First-principles data

We ran HSE06 ΔSCF on r2SCAN+rVV10 geometries on a surface O atom (bonded to H and 3 La; donating an H bond to Cl; 0.4 Å above the adsorbate-free surface's top heavy atom) beside reacted HCl (split into Cl (on La) and H (on O)) on adsorbate-free hexagonal La2O3(0001) (adsorption density 0.83 nm⁻²) (remark: its lab check passed, but had no case like this; the substrate's O line converged slowly; other products may be lower; a little less sure, as it converged slowly) and found that its core-level O 1s binding-energy shift (relative to the substrate's own line) is 2.60 eV.
When an O atom (bonded to 1 S at 1.61 Å and 2 Ga at 1.96 to 2.05 Å; bonded to the added S; 2.5 Å into the amorphous InGaZnO4 from the interface) at an O vacancy with added S (charge +6; 2.3 Å into the amorphous InGaZnO4 from the interface) in a stack of amorphous Al2O3 on amorphous InGaZnO4 is calculated with PBEsol ΔSCF on HSE06 geometries (remark: atoms' shifts narrowly missed their lab check; one small model of the interface; includes a wider rearrangement of the stack; an unsure alignment; atoms move off their sites; the passivant doesn't stay bonded at the defect), the core-level O 1s binding-energy shift (relative to the same atom without the defect) is 2.75 eV, the initial-state part of the O 1s shift (relative to the same atom without the defect) is 2.84 eV and the final-state (screening) part of the O 1s shift (relative to the same atom without the defect) is -0.09 eV.
When an O atom (neighbours Ga at 1.81 Å (which has 4 O), In at 2.07 Å (4 O), In at 2.42 Å (6 O); 2.03 Å from the defect) at an O vacancy (charge +2; the missing O was bonded to 1 In and 2 Ga; nearest metals Ga at 2.0 Å, In at 2.4 Å, Ga at 3.0 Å, Ga at 3.1 Å and Ga at 3.2 Å) in amorphous In-Ga-Zn-O (In:Ga:Zn = 1:2:1) is calculated with r2SCAN ΔSCF (remark: not checked against measurements; a learned potential made the glass; without the cell's charged background, about 0.2 eV higher per unit of positive charge), the core-level O 1s binding-energy shift (relative to its element's mean in the defect-free film) is -0.29 eV.
We ran HSE06 ΔSCF on r2SCAN+rVV10 geometries on an O atom (bonded to C and Al, and to Hf of the surface) of intact adsorbed AlMe2(OiPr) on fluorinated m-HfO2(-111) at a coverage of 18.3 F atoms nm⁻² (adsorption density 0.76 nm⁻²) (remark: not checked against measurements; the surface is metastable, as it has a lower form; a bond of the surface opens) and found that its core-level O 1s binding-energy shift (relative to O bonded to C and Al in gaseous AlMe2(OiPr)) is 2.57 eV.
We ran HSE06 ΔSCF on an O atom (bonded to 3 Ga at 1.96 to 2.02 Å and 1 In at 2.24 Å; 3.0 Å from the defect's centre; 6.3 Å into the amorphous InGa3Zn2O8 from the other interface) at interstitial O (charge -2; 6.5 Å into the amorphous InGa3Zn2O8 from the interface) in a stack of all-amorphous Al2O3-on-InGa3Zn2O8 stack (remark: atoms' shifts narrowly missed their lab check; one small model of the interface; includes a wider rearrangement of the stack; atoms move off their sites) and found that its core-level O 1s binding-energy shift (relative to the mean line inside the amorphous InGa3Zn2O8 without the defect) is -1.10 eV.
When an O atom (bonded to 3 Ga at 1.82 to 1.95 Å; 5.1 Å into the β-Ga2O3 from the interface) in a stack of amorphous SiO2 on (001) β-Ga2O3 is calculated with PBEsol ΔSCF on HSE06 geometries (remark: atoms' shifts narrowly missed their lab check; one small model of the interface), the core-level O 1s binding-energy shift (relative to the mean line inside the β-Ga2O3) is -0.36 eV, the initial-state part of the O 1s shift (relative to the mean line inside the β-Ga2O3) is -0.37 eV and the final-state (screening) part of the O 1s shift (relative to the mean line inside the β-Ga2O3) is 0.01 eV.
When an O atom (bonded to 2 Si at 1.65 to 1.66 Å with an angle of 160°; 2.8 Å from the defect's centre; 2.4 Å into the amorphous SiO2 from the Si0.5Ge0.5/SiO2 interface at the channel's upper face) at a Si dangling bond (backed by one Ge, one O and one Si) with added OH (charge 0; 0.2 Å into the amorphous SiO2 from the Si0.5Ge0.5/SiO2 interface at the channel's upper face) in a stack of HfO2/SiO2 on strained Si0.5Ge0.5(001) lattice-matched in plane to Si is calculated with r2SCAN ΔSCF on HSE06 geometries (remark: atoms' shifts narrowly missed their lab check; one small model of the interface; the alloy is an ordered stand-in), the core-level O 1s binding-energy shift (relative to the mean line inside the amorphous SiO2 on the channel's upper face without the defect) is 0.28 eV.
When an O atom (of a hydroxyl; neighbours In at 2.08 Å (which has 3 O), In at 2.21 Å (6 O), In at 2.43 Å (5 O); H at 1.017 Å; 1.02 Å from the defect) at interstitial H (charge -1; as a hydroxyl; nearest metals In at 2.6 Å, In at 2.6 Å, In at 2.7 Å, In at 2.8 Å and In at 3.1 Å) in amorphous In-Ga-Zn oxide (In:Ga:Zn = 10:1:1) is calculated with r2SCAN ΔSCF (remark: a learned potential made the glass; it may ionize in a larger cell; metals trap two of the electrons, and in HSE06 such forms are almost never as stable as charge +1; without the cell's charged background, about 0.2 eV higher per unit of positive charge), the core-level O 1s binding-energy shift (relative to its element's mean in the defect-free film) is 1.20 eV.
We ran HSE06 ΔSCF on r2SCAN geometries on an O atom (of a hydroxyl; neighbours In at 2.20 Å (which has 6 O), In at 2.26 Å (3 O), In at 2.44 Å (6 O); H at 0.973 Å; 0.97 Å from the defect) at interstitial H (charge -1; as a hydroxyl; nearest metals In at 2.6 Å, In at 2.7 Å, In at 2.8 Å, In at 3.5 Å and In at 3.6 Å) in amorphous In2O3 (remark: a learned potential made the glass; the structure isn't a minimum in HSE06; it may ionize in a larger cell; metals trap two of the electrons, and in HSE06 such forms are almost never as stable as charge +1; includes a lasting rearrangement of the glass; without the cell's charged background, about 0.2 eV higher per unit of positive charge) and found that its core-level O 1s binding-energy shift (relative to its element's mean in the defect-free film) is 1.91 eV.
When an O atom (bonded to 4 Hf at 2.16 to 2.22 Å; 4.1 Å from the defect's centre; 3.5 Å into the amorphous HfO2 from the interface) at an O vacancy (charge 0; 1.0 Å into the amorphous HfO2 from the interface) in a stack of HfO2 on (001) silicon is calculated with r2SCAN ΔSCF on HSE06 geometries (remark: atoms' shifts narrowly missed their lab check; one small model of the interface), the core-level O 1s binding-energy shift (relative to the same atom without the defect) is 0.02 eV.
When the Hf_Si–K_i pair in α-quartz silicon(IV) oxide [P3221] (charge +1, atom: O with 1 Si at 1.62 Å, 1 Hf at 1.97 Å and 1 K at 2.58 Å, 2.0 Å from the defect) is calculated with r2SCAN ΔSCF (remark: such values missed their lab check), the core-level O 1s binding-energy shift (relative to the perfect crystal) is 0.07 eV, the initial-state part of the O 1s shift (relative to the perfect crystal) is 0.64 eV and the final-state (screening) part of the O 1s shift (relative to the perfect crystal) is -0.57 eV.
We ran HSE06 ΔSCF on an O atom (bonded to 1 Ga at 1.94 Å and 3 Zn at 1.98 to 2.09 Å; 2.9 Å from the defect's centre; 2.2 Å into the amorphous InGaZnO4 from the interface) at interstitial O (charge -2; 1.8 Å into the amorphous InGaZnO4 from the interface) in a stack of all-amorphous SiO2-on-InGaZnO4 stack (remark: atoms' shifts narrowly missed their lab check; one small model of the interface; includes a wider rearrangement of the stack) and found that its core-level O 1s binding-energy shift (relative to the mean line inside the amorphous InGaZnO4 without the defect) is -0.08 eV.